DFT results

At the PBEsol+D3(BJ) level, C24H15F6O8PS8 in P-1 (remark: doubtful: it includes the strain energy of another functional's geometry) shows a formation energy of -0.48 eV/atom.
At the HSE06 hybrid DFT level, Pt3Co2IrMo2 in Pmm2 shows a formation energy of -0.33 eV/atom.
According to PET-MAD-S 1.6 (machine-learned potential), Ga5InAsSb5 in P3m1 has a formation energy of -0.26 eV/atom.
According to PET-MAD-S 1.6 (machine-learned potential), Li2Ba2STeF2 in P4mm has a formation energy of -2.70 eV/atom.
At the r2SCAN+rVV10 level, C7H7NO3Te in P-1 shows a formation energy of -0.11 eV/atom.
At the r2SCAN meta-GGA level, Hg4Ca2Ba in Immm shows a formation energy of -0.56 eV/atom.
According to MACE-MPA-0 (machine-learned potential), MgTiS3 in C2/c has a formation energy of -1.18 eV/atom.
According to PET-OMAD-S (machine-learned potential), Al3Rh4Mg in Cmmm has a formation energy of -0.98 eV/atom.
At the OFR2 level, Hf4NbC3N2 in R-3m (remark: doubtful: it includes the strain energy of another functional's geometry) shows a formation energy of -1.46 eV/atom.
According to DFT-LDA, AlInSe2 in Cm (remark: doubtful: it includes the strain energy of another functional's geometry) has a formation energy of -0.60 eV/atom.
At the HSE06+D3(BJ) level, GaInSeTe in P-6m2 shows a formation energy of -0.45 eV/atom.
According to r2SCAN-L, Hf2ReRh in P4/mmm has a formation energy of -0.74 eV/atom.
At the DFT (PBEsol) level, Ni5Si in Pmmn (ferromagnetic) shows a formation energy of -0.33 eV/atom.
At the MS1 level, PbY2Si in Amm2 shows a formation energy of -0.65 eV/atom.
At the DFT (PBEsol) level, NbCs3O4 in Imm2 shows a formation energy of -2.23 eV/atom.
According to HSE06 hybrid DFT, SrNaSbCl6 in P312 has a formation energy of -1.67 eV/atom.
According to optB88-vdW, YW4Cu3O12 in Im-3 (remark: doubtful: it includes the strain energy of another functional's geometry) has a formation energy of -1.93 eV/atom.
According to vdW-DF-cx, W2CrTe4Se2 in P3m1 (spins ferromagnetic) (remark: doubtful: it includes the strain energy of another functional's geometry) has a formation energy of -0.08 eV/atom.
According to MACE-MPA-0 (machine-learned potential), TiCo2Al5 in P2/m has a formation energy of -0.24 eV/atom.
According to mBEEF, Al3WTi2 in Cmmm has a formation energy of -0.31 eV/atom.
At the DFT (PBEsol) level, CoIrF6 in P-3 shows a formation energy of -1.53 eV/atom.
At the MS-B86bl level, MoIr5Si4 in P4/mmm shows a formation energy of -0.38 eV/atom.
According to r2SCAN meta-GGA, Hf6AlGa2N3 in C2/m has a formation energy of -1.14 eV/atom.
At the OFR2 level, SnSc5Se4 in I4/m (remark: doubtful: it includes the strain energy of another functional's geometry) shows a formation energy of -1.50 eV/atom.
According to WC, VTaHfN3 in P3m1 has a formation energy of -1.58 eV/atom.
At the DFT (PBEsol) level, CrSrF6 in Fm-3m shows a formation energy of -3.04 eV/atom.
At the rev-vdW-DF2 level, BiSbSe3 in C2/m shows a formation energy of -0.29 eV/atom.
At the r2SCAN-L level, Sn4AgAu in Imma (remark: doubtful: it includes the strain energy of another functional's geometry) shows a formation energy of 0.06 eV/atom.
At the OFR2 level, Ag6Ni in R-3m (remark: doubtful: it includes the strain energy of another functional's geometry) shows a formation energy of 0.15 eV/atom.
At the r2SCAN meta-GGA level, HfY4Ge3O14 in R-3m shows a formation energy of -3.16 eV/atom.
At the r2SCAN+rVV10 level, In3ScSr2O8 in R-3m shows a formation energy of -2.57 eV/atom.
At the DFT-LDA level, Al3PtTi2 in Cmmm (remark: doubtful: it includes the strain energy of another functional's geometry) shows a formation energy of -0.68 eV/atom.